First-principles data

Crystal & Symmetry & System & Theory & Remark & Result \\
\hline
CaPtSi2 & Cmcm & - & r²SCAN & - & principal EFG component V$_{zz}$ at the Pt site -11.2 ×10²¹ V/m²; η of the EFG at Pt 0.17 \\
tetragonal BaSm$_2$PtO$_5$ & P4/mbm, #127 & Ba on the Pt site (BaPt), at the allowed chemical potentials that minimize its formation energy & r2SCAN with HSE06 band edges & - & defect formation energy ΔH$_{D}$,q (q = 0, E$_{F}$ = E$_{V}$) 3.12 eV \\
Al$_{2}$ZnCr & #119 & - & r2SCAN + spin-orbit coupling & - & orbital magnetic moment of chromium with spins along c -0.010 Bohr magnetons; μ$_{orb}$ of Cr (spins ∥ a) -0.009 Bohr magnetons \\
Co$_{2}$La$_{5}$Te & #140 & - & r2SCAN + spin-orbit coupling & - & orbital magnetic moment of cobalt with spins along c 0.049 Bohr magnetons; μ$_{orb}$ of Co (spins ∥ a) 0.040 Bohr magnetons \\
AlCoY$_{3}$S$_{7}$ & #173 & - & r2SCAN shifted to the HSE06 gap & - & calculated offset of the absorption onset above the band gap 0.09 eV; direct absorption onset at α = 10 μm⁻¹ 2.83 eV; direct absorption coefficient at 589 nm 0.00 per μm; η$_{max}$ of an ideal 0.5 μm thick solar cell (direct transitions only) 9.1 % \\
ZnPtCoHf & #216 & - & r2SCAN + spin-orbit coupling & - & orbital moment μ$_{L}$ of Pt for b-axis magnetisation 0.009 Bohr magnetons \\
AuAsTe & Cm & - & r2SCAN+rVV10 & - & principal EFG component V$_{zz}$ at the Au site 23.9 ×10²¹ V/m²; η of the EFG at Au 0.41; absolute value of the nuclear quadrupole coupling constant of gold 316 MHz; highest Au NQR frequency 163 MHz \\
P6$_{3}$mc CdS (0001)A/R$\bar{3}$c Al$_{2}$O$_{3}$ (0001) heterojunction & - & - & r2SCAN+rVV10 with HSE06 band edges & - & valence band lineup (CdS measured from Al$_{2}$O$_{3}$) 1.41 eV; conduction band lineup (CdS measured from Al$_{2}$O$_{3}$) -4.60 eV \\
Au$_{2}$IrCoLa$_{6}$ & #14 & 197Au Mössbauer spectrum & r²SCAN & - & Au quadrupole splitting -1.28 mm/s; principal EFG component V$_{zz}$ at the Au site -11.1 ×10²¹ V/m²; η of the EFG at Au 0.74 \\
fcc Pd & - & - & r²SCAN & - & stiffness constant D in the magnon dispersion E = Dq² 980 meV Å²; exchange stiffness coefficient 11 pJ/m \\
YWC2 & Pnma & - & r2SCAN + spin-orbit coupling & The undoped crystal's own electrons and holes change the coefficient by 10 μV/K or more up to 10²¹ per cm³ at 300 K, up to 10²¹ at 600 K and up to 10²¹ at 900 K, and the second set's often at heavier doping and lower temperature too. Those values, of which some even have their sign reversed, hang on the overlap, and on giving electrons and holes the same relaxation time. r2SCAN can close a real gap. HSE06 gives these bands no gap & S$_{a}$ (undoped, 300 K) 3 μV K⁻¹; S$_{a}$ (undoped, 600 K) 9 μV K⁻¹; S$_{a}$ (undoped, 900 K) 14 μV K⁻¹; intrinsic Seebeck coefficient along the b axis at 600 K 9 μV K⁻¹ \\
ZnCaGe & #194 & holes & r2SCAN + spin-orbit coupling & The undoped crystal's own electrons and holes change the coefficient by 10 μV/K or more up to 10²⁰ per cm³ at 300 K, up to 10²⁰ at 600 K and up to 10²⁰ at 900 K, and the second set's often at heavier doping and lower temperature too. Those values, of which some even have their sign reversed, hang on the overlap, and on giving electrons and holes the same relaxation time. r2SCAN can close a real gap. HSE06 gives these bands no gap & thermopower at 300 K for a doping level of 1e+20 cm⁻³ -6 μV K⁻¹ \\
ZnAu$_{2}$Pd$_{2}$La & #65 & - & r²SCAN & - & principal EFG component V$_{zz}$ at the Au site -24.9 ×10²¹ V/m²; η of the EFG at Au 0.11; absolute value of the nuclear quadrupole coupling constant of gold 330 MHz; highest Au NQR frequency 165 MHz \\
ordered CdTe$_{0.8}$Se$_{0.2}$ & #156 & holes & HSE06 + spin-orbit coupling & - & peak relaxation-time-normalized power factor at 300 K with S at least 100 μV K⁻¹ in absolute value 1.2 ×10¹⁰ W/(m K² s); peak relaxation-time-normalized power factor at 600 K with S at least 100 μV K⁻¹ in absolute value 8.7 ×10¹⁰ W/(m K² s) \\
P41212 TeO2(110) on C2/c SrGeO3(10-1) & - & - & r2SCAN+rVV10 with HSE06 band edges & - & valence band lineup (TeO$_{2}$ measured from SrGeO$_{3}$) 1.19 eV; conduction band lineup (TeO$_{2}$ measured from SrGeO$_{3}$) 0.05 eV \\
CoP$_{2}$O$_{6}$ & #15 & 600 K & r2SCAN+U & - & lattice thermal conductivity along the a axis 1.3 W m⁻¹ K⁻¹; κ$_{L}$,b 1.6 W m⁻¹ K⁻¹; c-axis phonon thermal conductivity k$_{ph}$ 1.4 W m⁻¹ K⁻¹ \\